OV⁰ in 3C-SiC with side C+C+C at (−1.5, −1.5, +1)% strain
functional: r2SCAN with broken-symmetry determinants
energy of the spin-zero state above the triplet: 0.19 eV

NV⁻ center in diamond under (+1, +1, +1)% strain
functional: r2SCAN energies of spin-polarised determinants
energy of the spin-zero state above the triplet: 0.28 eV